DFT results

| formula | case | functional | remark | ΔEv relative to wurtzite (anion alignment) [eV] | CBM relative to wurtzite CBM (aligned at the anions) [eV] |
|---|---|---|---|---|---|
| layered hexagonal GaN co-doped with 4.17 cat% Be and 4.17 cat% Sn, held flat | stress-free, Ga44Be2Sn2N48 SQS supercell, one configuration | HSE06 on r2SCAN+rVV10 geometries | not checked against measurements | 0.47 | 0.01 |
| zinc blende ZnO with Zr on 2.08% of the cation sites and compensating vacancies on 2.08% of the cation sites | stress-free, one quasi-random Zn46ZrO48 cell | HSE06 on r2SCAN+rVV10 geometries | not checked against measurements | -0.09 | -0.11 |
| layered hexagonal Al0.75Sc0.25N co-doped with 4.17 cat% Ca and 4.17 cat% Si, held flat | stress-free, Al32Sc12Si2Ca2N48 SQS supercell, one configuration | HSE06 on r2SCAN+rVV10 geometries | not checked against measurements | 0.91 | -0.20 |
| layered hexagonal AlN co-doped with 12.5 cat% Be and 12.5 cat% Hf, held flat | stress-free, Al36Be6Hf6N48 SQS supercell, one configuration | HSE06 on r2SCAN+rVV10 geometries | not checked against measurements | 1.22 | 0.21 |
| layered hexagonal AlN co-doped with 12.5 cat% Sr and 12.5 cat% Sn, held flat | stress-free, Al36Sr6Sn6N48 SQS supercell, one configuration | HSE06 on r2SCAN+rVV10 geometries | not checked against measurements | -0.36 | 0.31 |